Computed values

1. Bi3AsTe3 in P21/m: HSE06 computed least direct gap 0.50 eV
2. cubic Fe1 Sn1 Ta1 in F4̄3m, #216, elements: metals: r2SCAN energy of the cheapest swap of two unlike atoms 1.90 eV
3. orthorhombic Ge1 In2 N4 Zn1 in Pna2₁, #33, (010)-oriented surface: the study of adsorption in HSE06+D4 (starting from r2SCAN's structures) adsorption energy of O by HSE06+D4 2.12 eV, adsorption energy of S by HSE06+D4 -0.58 eV, adsorption energy of O less that of S by HSE06+D4 2.69 eV
4. orthorhombic In1 Rh1 Sn1 in Fmmm, #69: r2SCAN density 9.42 g/cm³, energy above competing phases 70 meV/atom, cohesive energy 4.09 eV/atom, states at Fermi level 0.39 per eV per atom
5. KCu5Si3 in Cmcm: PBEsol bulk modulus 94 GPa
6. Li3InGa2O6 in C2/m: r2SCAN+rVV10 shear modulus 72 GPa, Young's modulus 183 GPa
7. orthorhombic N12 Re5 Ta1 Ti2 in Amm2, #38: r2SCAN formation energy -0.7 eV/atom
8. tetragonal C3 Co2 Sc3 in I4/mmm, #139: r2SCAN formation energy -0.4 eV/atom
9. monoclinic Br1 K1 Mg16 Te31 Zn15 in Cm, #8: HSEsol density 4.55 g/cm³, energy above competing phases 44 meV/atom
10. rhombohedral Ag1 Cu3 I4 in R3m, #160, interstitial hydrogen (Hᵢ): the study of a defect (r2SCAN, against HSE06's band edges) defect's formation energy in mid-gap, under the growth that favours it 1.31 eV
11. monoclinic F7 Hf1 Ni1 in P2₁, #4, start: r²SCAN: spin-polarised G0W0@r2SCAN margin from the conduction edge up to the lowest empty d level by G0W0 from r2SCAN 0.00 eV
12. triclinic Bi1 P31 Si8 Sn8 Zn16 in P1, #1: r2SCAN density 4.19 g/cm³, energy above competing phases 27 meV/atom, cohesive energy 3.34 eV/atom